DFT results

According to r2SCAN, contact part, BaFeO3 in R3m (element: Fe) has a Fermi-contact part of the iron hyperfine field (HFF) of 32.7 T.

According to r2SCAN, contact part, MnFe2SiN4 in Pmn21 (element: Fe) has a Fermi-contact part of the iron hyperfine field (HFF) of 21.4 T.

At the r2SCAN, contact part level, rhombohedral LaFeO3 (element: Fe) shows a Fermi-contact part of the iron hyperfine field (HFF) of 32.9 T.

At the r2SCAN, contact part level, Y2ZnFeO6 in P2_1/c (element: Fe) shows a Fermi-contact part of the iron hyperfine field (HFF) of 14.8 T.

According to r2SCAN, contact part, TlFe2O5 in P-1 (element: Fe) has a Fermi-contact part of the iron hyperfine field (HFF) of 29.3 T.